[BEEF-vdW] YSc4O in Cmcm, indium substituting for yttrium, 1 in every 4 substituted: electronic DOS in a window of about ±0.4 eV centered on the Fermi energy = 1.149 states/eV per atom
[v2-sregTM] MgVRuCo in F-43m, neutral magnesium antisite on the cobalt site, 32-site supercell (remark: doubtful: the average over energy may be far from the value at the Fermi level itself, and can even change the other way): electronic DOS in a window of about ±0.4 eV centered on the Fermi energy = 0.443 states/eV per atom
[MACE-MPA-0 (machine-learned potential)] PdCu2Ag6 in Immm: formation energy from the elements = 0.03 eV atom⁻¹
[PET-OMAD-S (machine-learned potential)] AuInSn2 in R3m, (11-20)-oriented surface, 4.3 Å thick: surface formation energy = 0.56 J m-2
[DFT (PBEsol)] BaPdZnAl in R3m: electronic DOS in a window of about ±0.2 eV centered on the Fermi energy = 0.726 states/eV per atom, average v_F = 4.906 10⁵ m/s, Hill shear modulus = 19.72 GPa, aggregate Young's modulus Y (VRH) = 52.70 GPa, elastic tensor component C11 = 122.3 GPa, elastic tensor component C12 = 49.00 GPa
[hybrid DFT (HSE06)] scheelite-type strontium molybdate(VI), magnesium substituting for molybdenum, 1 in every 4 substituted: calculated energy gap between occupied and unoccupied states = 2.971 eV, net spin magnetization integrated over the cell = 4 μ_B, maximum local spin moment = 0.735 μ_B
[r²SCAN+rVV10] Mn4Co8Sn3Pb in Pm-3m: average volume per atom = 13.2 A^3/atom
[DFT (r2SCAN)] LaPdCuSn2 in Cmme, Pt substituting for Pd, 1 in 6: ΔE_sub = -0.36 eV
[DFT (PBEsol)] NbMoN2 in P63/mmc, (11-20) surface, 7.2 Å film: electronic DOS in a window of about ±0.2 eV centered on the Fermi energy = 0.616 states/eV per atom
[DFT (LDA)] FeRh2S4 in Fd-3m: electronic DOS in a window of about ±0.4 eV centered on the Fermi energy = 0.531 states/eV per atom
[DFT (LDA)] wurtzite magnesium telluride, rhenium substituting for magnesium, 1 in every 24 substituted (remark: doubtful: it includes the strain energy of another functional's geometry): ΔE_sub = 6.63 eV
[HSE06+D3(BJ)] γ-gallium(II) selenide, sodium substituting for gallium (site 1 of 2), 1 in every 14 substituted (remark: doubtful: it includes the strain energy of another functional's geometry): ΔE_sub = 0.43 eV